compound, system, method, remark, change in the ferromagnetic slab's spin moment on coating [μB per molecule]
bare Co(0001), "ordered monolayer of the sulfonic acid C10H5F17O3S (R-SO3H → RSO3* + ½ H2, R = 1H,1H,2H,2H-perfluorodecyl), 3.81 molecules per nm², 2 per cell", r2SCAN+rVV10 on rev-vdW-DF2 geometries, not checked against measurements; uncertain by about 0.2 μB, 0.4
bare Ni(111) substrate, "ordered monolayer of the carboxylic acid C12H24O3 (R-COOH → RCOO* + ½ H2, R = 11-hydroxyundecyl), molecules packed at 4.81 per nm², 1 to a cell", BEEF-vdW on rev-vdW-DF2 geometries, not checked against measurements; uncertain by about 0.2 μB, 0.2